crystal & symmetry & case & method & remark & highest zone-center phonon [cm-1] \\
\hline
Lu2O2Te & P-3m1 & -1% biaxial strain in the (10-10) plane & hybrid DFT (HSE06) & without LO-TO splitting & 486 \\